[DFT-r2SCAN] Y3CuGe3 (C2/m, no. 12): volume per atom = 20.9 Å³/atom
[DFT-r2SCAN] CdZnTe2 (P-4m2, no. 115): net spin moment = 0.00 μB per atom
[DFT-r2SCAN] CaBi7Ti6O23(OH) (P1, no. 1), no spin: volume per atom = 12.6 Å³/atom
[r2SCAN with independent particles and HSE06's gap, at long wavelengths] Bi12FeTa3O28 (P1, no. 1), gap: HSE06, wavelength: 589, thickness: 500: independent-particle refractive index in the long-wavelength limit = 2.65, Δn(ω→0) in the IPA = 0.092
[the study of a defect (r2SCAN, against HSE06's band edges, with one trapped carrier's self-interaction removed)] TiV2O7 (Pa-3, no. 205), Sc_Ti: mid-gap defect formation energy in the most favourable chemical-potential limit = 0.95 eV
[DFT-HSE06] CsBiCl4 (Cmc21, no. 36): calculated band gap Eg = 2.70 eV
[DFT-r2SCAN] La2AgIn8 (P4/mmm), interstitial Cl (remark: with one In atom pushed out of its site, with the framework broken): Eb of one added Cl atom = 1.93 eV
[DFT-r2SCAN] Pt15GeB16 (Cm, no. 8): volume per atom = 11.7 Å³/atom
[r2SCAN+rVV10] TiAl31Bi16Sb16 (C2, no. 5): volume per atom = 30.6 Å³/atom
[DFT-r2SCAN] ZrGeSb (P4/nmm, no. 129), (001) facet: workfunction = 4.91 eV
[DFT-HSE06] SrMn2As2 (I4/mmm): calculated band gap Eg = 1.04 eV
[DFT-PBEsol] Hf15IrGe16 (Cm, no. 8): calculated band gap Eg = 0.00 eV
[r2SCAN+U] MnAlSiO5 (Pnma): highest magnetic moment on any atom = 3.33 μ_B, μ_0M_s = 0.00 T, lowest energy among non-FM spin configurations, referenced to FM = -36 meV per magnetic atom
[DFT-HSE06] LT-ZrMo2O8: formation energy = -2.39 eV atom⁻¹
[DFT-HSE06] BaTm2S4 (Pnma, no. 62) (remark: 4f levels left out): calculated minimum direct energy gap = 2.63 eV, calculated electronic band gap Eg with SOC included = 2.60 eV
[G0W0 with spin-orbit coupling] Cs2W(O2)4 (P21/c, no. 14): calculated band gap Eg = 5.47 eV